Simulation summary

Calculations on Cr on Ti's site in tetragonal SrTiO3 in I4/mcm (net spin 0 μB at charge +2 and 1 μB at charge +1) with DFT (r2SCAN) (remark: the same atoms are lower as another defect; depends on the cell's size; the host itself traps this carrier about as well; may include a distortion of the host itself; this method missed its lab check) yield a (2+/+) CTL above the VBM of 0.45 eV and a (2+/+) CTL below the CBM of 1.86 eV.
Calculations on Sc incorporated on the Sn sublattice in inverse spinel Zn2SnO4 in No. 91 with r2SCAN with HSE06 band edges + a polaron self-interaction correction (remark: less sure for a partly filled d or f shell; may be too deep; a charge may not be stable; the host's gap may be too narrow; this method missed its lab check) yield a (0/-) CTL above the VBM of 0.94 eV and a (0/-) CTL below the CBM of 2.33 eV.
With hybrid DFT (HSE06), we obtain for Cu incorporated on the Sn sublattice in rutile SnO2 in No. 136 (net magnetization 2 μB (q = -1), 1 μB (q = -2)) a (-/2-) CTL above the VBM of 2.39 eV and a (-/2-) CTL below the CBM of 0.47 eV.
With hybrid DFT (HSE06), we obtain for W incorporated on the Al sublattice in luzonite Ga3AlAs4 (alloy with an ordered atomic arrangement) (remark: spin-orbit coupling matters here, and is left out; less sure for a partly filled d or f shell) a (+/0) CTL above the VBM of 1.02 eV, a (+/0) CTL below the CBM of 0.65 eV, a (0/-) CTL above the VBM of 1.45 eV and a (0/-) CTL below the CBM of 0.22 eV.
With HISS, we obtain for Cr incorporated on the Hf sublattice in HfZrO4 in No. 7 (net magnetization 1 μB (q = +1), 2 μB (q = 0)) (remark: this method missed its lab check) a (+/0) CTL above the VBM of 1.15 eV and a (+/0) CTL below the CBM of 5.34 eV.
With hybrid DFT (HSE06), we obtain for Ta at an interstitial site in Si2CN4 in No. 41 (remark: a lower state may be missing; spin-orbit coupling matters here, and is left out; less sure for a partly filled d or f shell; the host's gap may be too narrow; this method missed its lab check) a (3+/2+) CTL above the VBM of 0.58 eV, a (3+/2+) CTL below the CBM of 5.20 eV, a (2+/+) CTL above the VBM of 1.47 eV and a (2+/+) CTL below the CBM of 4.31 eV.
With DFT (r2SCAN), we obtain for Ni incorporated on the Si sublattice in Si2N2O in No. 36 (net magnetization 4 μB (q = 0), 3 μB (q = -1)) (remark: the spin is unsure; this method missed its lab check) a (0/-) CTL above the VBM of 0.82 eV and a (0/-) CTL below the CBM of 4.80 eV.
Calculations on S vacancy filled by OH2 in a freestanding 2H-MoS2 monolayer with dielectric-dependent range-separated hybrid r2SCAN (remark: the same atoms are lower as another defect; a charge is only barely stable; such values missed their lab check) yield a (0/-) CTL above the VBM of 2.74 eV, a (0/-) CTL below the CBM of 0.01 eV and a (0/-1) charge transition level relative to the vacuum level of -3.92 eV.
Calculations on P incorporated on the N sublattice in Al7BN8 in No. 8 (ordered alloy, Wyckoff position 2a, neighbors: 1 B + 3 Al, mean distance 1.83 Å) with DD-RSH-CAM (remark: an unsure finite-size correction) yield a (6+/4+) CTL above the VBM of 1.47 eV and a (6+/4+) CTL below the CBM of 4.43 eV.
With DFT (r2SCAN), we obtain for a defect pair of H at an interstitial site and substitutional Mg in cubic diamond (C) (net magnetization 2 μB (q = +1), 1 μB (q = 0)) (remark: this method missed its lab check) a (+/0) CTL above the VBM of 0.78 eV and a (+/0) CTL below the CBM of 3.58 eV.
Calculations on Nb incorporated on the Zn sublattice in MgZn7Se8 in No. 216 (chemically ordered alloy, 4b site, 4 Se neighbors, mean bond length 2.47 Å) with hybrid DFT (HSE06) (remark: less sure for a partly filled d or f shell; the host's gap may be too narrow) yield a (2+/+) CTL above the VBM of 0.46 eV, a (2+/+) CTL below the CBM of 2.03 eV, a (+/0) CTL above the VBM of 2.19 eV and a (+/0) CTL below the CBM of 0.30 eV.
With hybrid DFT (HSE06), we obtain for Ru incorporated on the Ge sublattice in cristobalite-like GeSe2 in No. 122 (remark: less sure for a partly filled d or f shell; the host's gap may be too narrow) a (+/0) CTL above the VBM of 0.54 eV and a (+/0) CTL below the CBM of 1.91 eV.
With rev-vdW-DF2, we obtain for Co on Mo's site beside a vacancy of Te in free-standing monolayer 2H-MoTe2 (remark: such values missed their lab check) a (-/2-) CTL above the VBM of 1.29 eV, a (-/2-) CTL below the CBM of -0.18 eV and a (-1/-2) charge transition level relative to the vacuum level of -3.79 eV.
Calculations on Cl incorporated on the N sublattice in AlN (net magnetization 0 μB (q = 0), 1 μB (q = -1)) with DFT (r2SCAN) (remark: this method missed its lab check) yield a (0/-) CTL above the VBM of 4.70 eV and a (0/-) CTL below the CBM of 0.20 eV.
With hybrid DFT (HSE06), we obtain for a defect pair of an O vacancy and Ti incorporated on the Hf sublattice in zircon-type HfSiO4 (most stable geometry for each charge state) (remark: its two charges lie on unlike sites or axes; not checked against measurements) a (2+/+) CTL above the VBM of 2.94 eV, a pressure coefficient of ε(+2/+1) − EV of 19 meV/GPa and a pressure coefficient of the energy separation from the (+2/+1) level up to the CBM of 5 meV/GPa.
With HSEsol, we obtain for a defect pair of Cd incorporated on the Ga sublattice and B incorporated on the Ga sublattice in GaN (most stable geometry for each charge state) (remark: not checked against measurements) a (0/-) CTL above the VBM of 0.59 eV, a pressure coefficient of ε(0/-1) − EV of -2 meV/GPa and a pressure coefficient of the energy separation from the (0/-1) level up to the CBM of 39 meV/GPa.
Calculations on La on Hf's site next to S on O's site in monoclinic HfO2 in P21/c (in its lowest form at each charge) with hybrid DFT (HSE06) (remark: not checked against measurements) yield a (+/-) CTL above the VBM of 2.32 eV, a pressure coefficient of ε(+1/-1) − EV of -9 meV/GPa and a pressure coefficient of the energy separation from the (+1/-1) level up to the CBM of 9 meV/GPa.
Calculations on a defect pair of the Si self-interstitial and substitutional As in Si (net magnetization 0 μB (q = +1), 1 μB (q = 0)) with HISS (remark: it has rearranged away from the named sites; this method missed its lab check) yield a (+/0) CTL above the VBM of 0.46 eV and a (+/0) CTL below the CBM of 0.95 eV.
Calculations on F on O's site next to N on O's site in ZrSiO4 in I41/amd (in its lowest form at each charge) with DFT (r2SCAN) (remark: its two charges lie on unlike sites or axes; not checked against measurements) yield a (+/0) CTL above the VBM of 1.30 eV, a pressure coefficient of ε(+1/0) − EV of -4 meV/GPa and a pressure coefficient of the energy separation from the (+1/0) level up to the CBM of 31 meV/GPa.
With DFT (r2SCAN), we obtain for an excess Ag atom in a SiC:H dielectric with 42% H (most stable site in each amorphous cell, cell-averaged) (remark: not checked against measurements; the glass is a bond-switching model) a (+/0) CTL above the VBM of 1.23 eV and a (0/-) CTL above the VBM of 1.35 eV.
Calculations on Nb incorporated on the Ge sublattice in alpha-GeSe in No. 62 with r2SCAN+rVV10 with HSE06 band edges (remark: less sure for a partly filled d or f shell) yield a (+/0) CTL above the VBM of 0.45 eV and a (+/0) CTL below the CBM of 0.91 eV.
Calculations on a defect pair of N incorporated on the O sublattice and N incorporated on the O sublattice in rutile GeO2 (most stable geometry for each charge state) with hybrid DFT (HSE06) (remark: its two charges lie on unlike sites or axes; not checked against measurements) yield a (2+/0) CTL above the VBM of 1.45 eV, a pressure coefficient of ε(+2/0) − EV of -25 meV/GPa and a pressure coefficient of the energy separation from the (+2/0) level up to the CBM of 78 meV/GPa.
Calculations on Al on Ga's site next to a vacancy of Zn in InGaZnO4 in P2/m (with its cations ordered, net spin 1 μB at charge +1 and 0 μB at charge 0) with DFT (r2SCAN) (remark: one charge is never the lowest (negative U); the spin is unsure; this method missed its lab check) yield a (+/0) CTL above the VBM of 0.33 eV and a (+/0) CTL below the CBM of 1.47 eV.
Calculations on Ta at an interstitial site in β-Si3N4 (M_tot = 0 μ_B at q = -1, M_tot = 1 μ_B at q = -2, metastable state at q = -1) with hybrid DFT (HSE06) (remark: one charge is never the lowest (negative U); a lower electronic state was found; the same atoms are lower as another defect) yield a (-/2-) CTL above the VBM of 3.97 eV and a (-/2-) CTL below the CBM of 1.80 eV.
Calculations on Si on Mg's site in Mg3CdTe4 in P-43m (an ordered alloy) with r2SCAN+rVV10 with HSE06 band edges (remark: spin-orbit coupling matters here, and is left out; the host's gap may be too narrow) yield a (2+/+) CTL above the VBM of 1.21 eV, a (2+/+) CTL below the CBM of 1.55 eV, a (+/0) CTL above the VBM of 1.54 eV and a (+/0) CTL below the CBM of 1.21 eV.
With r2SCAN+rVV10 with spin–orbit coupling, we obtain for La on Mo's site in free-standing monolayer 2H-MoSe2 (remark: such values missed their lab check) a (+/0) CTL above the VBM of -0.28 eV, a (+/0) CTL below the CBM of 1.75 eV and a (+1/0) charge transition level relative to the vacuum level of -5.76 eV.
Calculations on As incorporated on the Ga sublattice in β-Ga2O3 in No. 12 (Ga sublattice position coordinated by 6 O atoms, mean separation 2.00 Å, total spin magnetization 1 μB (charge state +1), 0 μB (charge state 0), metastable state of the +1 defect) with HISS (remark: one charge is never the lowest (negative U); this method missed its lab check) yield a (+/0) CTL above the VBM of 3.18 eV and a (+/0) CTL below the CBM of 2.21 eV.
Calculations on Sc incorporated on the Ti sublattice in anatase (TiO2) (net magnetization 0 μB (q = +1), 1 μB (q = 0)) with HISS (remark: the same atoms are lower as another defect; the spin is unsure; may be a broken-symmetry spin state; the host itself traps this carrier about as well; this method missed its lab check) yield a (+/0) CTL above the VBM of 1.26 eV and a (+/0) CTL below the CBM of 3.20 eV.
Calculations on C on La's site in rhombohedral LaAlO3 in R-3c with DD-RSH-CAM (remark: r2SCAN misplaces the host's 4f levels; a charge may not be stable; the host's gap may be too wide; this method missed its lab check) yield a (2-/3-) CTL above the VBM of 6.19 eV and a (2-/3-) CTL below the CBM of 0.23 eV.
Calculations on Se incorporated on the O sublattice in monoclinic ZrO2 in No. 14 (O sublattice position coordinated by 4 Zr atoms, mean separation 2.21 Å, total spin magnetization 0 μB (charge state +6), 1 μB (charge state +5), metastable state of the +6 defect) with hybrid DFT (HSE06) (remark: it has rearranged away from the named sites; one charge is never the lowest (negative U); an unsure charge correction) yield a (6+/5+) CTL above the VBM of 0.93 eV and a (6+/5+) CTL below the CBM of 4.36 eV.
With hybrid DFT (HSE06), we obtain for Sn on Ge's site next to a vacancy of Si in zinc-blende SiGe in F-43m (an ordered alloy, in its lowest form at each charge) (remark: the spin is unsure; not checked against measurements) a (0/-) CTL above the VBM of 0.47 eV, a pressure coefficient of ε(0/-1) − EV of -11 meV/GPa and a pressure coefficient of the energy separation from the (0/-1) level up to the CBM of -7 meV/GPa.
Calculations on interstitial Ni in MgAl2O4 spinel in Fd-3m with r2SCAN with HSE06 band edges (remark: a lower state may be missing; less sure for a partly filled d or f shell; the host's gap may be too narrow) yield a (2+/+) CTL above the VBM of 4.08 eV, a (2+/+) CTL below the CBM of 3.11 eV, a (+/0) CTL above the VBM of 4.93 eV and a (+/0) CTL below the CBM of 2.25 eV.